With B3LYP, we obtain for MgCdS2 (P-4m2, no. 115) (under biaxial strain of -2.4% in the (001) plane) a calculated minimum direct energy gap of 3.436 eV.
With r²SCAN, we obtain for CaAg2Ga3 (P6/mmm, no. 191) (lattice fixed to that of CaPd2Ga3) an average nearest-neighbour interatomic distance of 2.703 Å and an average of the 6 shortest interatomic distances from the Ag site of 2.621 Å.